According to PBEsol+DMFT, the (110) face of cubic Mg₂RhAu [Fm3̄m] (4.5 Å film) has a long-time d-shell moment in the paramagnet (maximum over sites) of 0.035 μ_B, a max. instantaneous d moment of 0.929 μ_B and a quasiparticle mass enhancement 1/Z of 1.064. At the r2SCAN level, the (010) face of orthorhombic InAlBSb₃ [Imm2] (8.3 Å film) shows a specific surface energy of 0.50 J/m².